Within r²SCAN+rVV10, the band of the antisymmetric deformation of CH3 bonded to Si (4 modes per cell) at the reacting site after the step O-H* + SiMe3(OMe) → O-SiMe2(OMe)* + CH4 on hydroxylated (101) face of α-cristobalite SiO$_{2}$ with 4.9 OH nm⁻² present as single silanols (supercell cross-section 1.6 nm²) (remark: such values missed their lab check in r2SCAN+rVV10; the product may have lower forms) is found to have an ω$_{harm}$ (lowest mode of the band) of 1432 cm⁻¹ and a harmonic wavenumber of the highest mode in the band of 1446 cm⁻¹.